Simulation summary

Calculations on CaPo (calcium polonide) (Fm-3m) with Boltzmann equation in r2SCAN yield a ratio of coherence conductivity κ_c to total lattice thermal conductivity κ_L at 300 K (BTE with the r2SCAN functional) of 0.65 %, a ratio of maximum to minimum directional lattice thermal conductivity at 300 K from the Boltzmann transport equation with the r2SCAN functional of 1.00, a smallest principal value of the lattice thermal conductivity tensor at 300 K calculated with the r²SCAN functional of 8.00 W m-1 K-1, a mean phonon Γ/ω at 300 K (r2SCAN BTE) of 2.23 % and a κ_l,avg (300 K, phonon BTE, r2SCAN) of 8.05 W m-1 K-1.
With BSE on r2SCAN, we obtain for SnGeO4 (I41md) an O K-edge linear dichroism of 1.97 Mb and a BSE depth of the lowest-energy O K-edge XAS peak below the CBM of -2.2 eV.
Calculations on Mo7Tc (P4/mmm) with isotropic Eliashberg theory in r2SCAN yield an isotropic Migdal–Eliashberg critical temperature of 10.7 K.
With r2SCAN, we obtain for Hf2ZnC (P63/mmc) a ΔH_f of -0.61 eV atom⁻¹.